TaIrGe [#216]
functional: the Wannier-Mott model (on r²SCAN's masses and permittivity)
Wannier-Mott exciton binding energy: 0.010 eV
Wannier exciton Bohr radius a_X: 43.5 Å

Rb2ZnGeSe4 [#82]
functional: the Wannier-Mott model (on r²SCAN's masses and permittivity)
Wannier-Mott exciton binding energy: 0.130 eV
Wannier exciton Bohr radius a_X: 10.8 Å

CuGaBr2Cl2 [#5]
functional: the Wannier-Mott model (on r²SCAN's masses and permittivity)
Wannier-Mott exciton binding energy: 0.452 eV
Wannier exciton Bohr radius a_X: 4.6 Å

Sr2Mg7As6 [#148]
functional: the Wannier-Mott model (on r²SCAN's masses and permittivity)
Wannier-Mott exciton binding energy: 0.023 eV
Wannier exciton Bohr radius a_X: 40.0 Å

Ba2NiTiO5 [P4/mmm]
functional: the Wannier-Mott model (on r²SCAN's masses and permittivity)
Wannier-Mott exciton binding energy: 0.159 eV
Wannier exciton Bohr radius a_X: 7.1 Å

CdClF [#166]
functional: the Wannier-Mott model (on r²SCAN's masses and permittivity)
Wannier-Mott exciton binding energy: 0.492 eV
Wannier exciton Bohr radius a_X: 4.8 Å

Li2CaSiTe4 [#121]
functional: the Wannier-Mott model (on r²SCAN's masses and permittivity)
Wannier-Mott exciton binding energy: 0.059 eV
Wannier exciton Bohr radius a_X: 18.7 Å

Na3(NH2)2Br [#2]
functional: the Wannier-Mott model (on r²SCAN's masses and permittivity)
Wannier-Mott exciton binding energy: 0.593 eV
Wannier exciton Bohr radius a_X: 4.6 Å

Na2Ag2MgTe3 [P63mc]
functional: the Wannier-Mott model (on r²SCAN's masses and permittivity)
Wannier-Mott exciton binding energy: 0.025 eV
Wannier exciton Bohr radius a_X: 43.4 Å

KAg2TaS4 [#121]
functional: the Wannier-Mott model (on r²SCAN's masses and permittivity)
Wannier-Mott exciton binding energy: 0.094 eV
Wannier exciton Bohr radius a_X: 12.3 Å

anatase TiO2
functional: the Wannier-Mott model (on r²SCAN's masses and permittivity)
Wannier-Mott exciton binding energy: 0.157 eV
Wannier exciton Bohr radius a_X: 7.6 Å

Na3HTe [#194]
functional: the Wannier-Mott model (on r²SCAN's masses and permittivity)
Wannier-Mott exciton binding energy: 0.219 eV
Wannier exciton Bohr radius a_X: 7.6 Å

Y2O2Se [#164]
functional: the Wannier-Mott model (on r²SCAN's masses and permittivity)
Wannier-Mott exciton binding energy: 0.152 eV
Wannier exciton Bohr radius a_X: 9.3 Å

wulfenite (PbMoO4)
functional: the Wannier-Mott model (on r²SCAN's masses and permittivity)
Wannier-Mott exciton binding energy: 0.354 eV
Wannier exciton Bohr radius a_X: 4.3 Å

cubic Rb2S
functional: the Wannier-Mott model (on r²SCAN's masses and permittivity)
Wannier-Mott exciton binding energy: 0.538 eV
Wannier exciton Bohr radius a_X: 4.5 Å

ScSeI [Pmmn]
functional: the Wannier-Mott model (on r²SCAN's masses and permittivity)
Wannier-Mott exciton binding energy: 0.091 eV
Wannier exciton Bohr radius a_X: 12.4 Å

RbSnI3 [#161]
functional: the Wannier-Mott model (on r²SCAN's masses and permittivity)
Wannier-Mott exciton binding energy: 0.024 eV
Wannier exciton Bohr radius a_X: 45.4 Å

NaZn4SbTe3 [P63mc]
functional: the Wannier-Mott model (on r²SCAN's masses and permittivity)
Wannier-Mott exciton binding energy: 0.013 eV
Wannier exciton Bohr radius a_X: 65.3 Å

demicheleite-(Cl) (BiSCl)
functional: the Wannier-Mott model (on r²SCAN's masses and permittivity)
Wannier-Mott exciton binding energy: 0.167 eV
Wannier exciton Bohr radius a_X: 6.2 Å

BaHgTeS [Cmc21]
functional: the Wannier-Mott model (on r²SCAN's masses and permittivity)
Wannier-Mott exciton binding energy: 0.038 eV
Wannier exciton Bohr radius a_X: 23.3 Å

Sb2O2ICl [#2]
functional: the Wannier-Mott model (on r²SCAN's masses and permittivity)
Wannier-Mott exciton binding energy: 0.274 eV
Wannier exciton Bohr radius a_X: 6.1 Å

RbNaSe [#129]
functional: the Wannier-Mott model (on r²SCAN's masses and permittivity)
Wannier-Mott exciton binding energy: 0.226 eV
Wannier exciton Bohr radius a_X: 8.9 Å

ZrSiS4 [#12]
functional: the Wannier-Mott model (on r²SCAN's masses and permittivity)
Wannier-Mott exciton binding energy: 0.153 eV
Wannier exciton Bohr radius a_X: 7.7 Å

Ra2CuAsF2 [#194]
functional: the Wannier-Mott model (on r²SCAN's masses and permittivity)
Wannier-Mott exciton binding energy: 0.041 eV
Wannier exciton Bohr radius a_X: 28.3 Å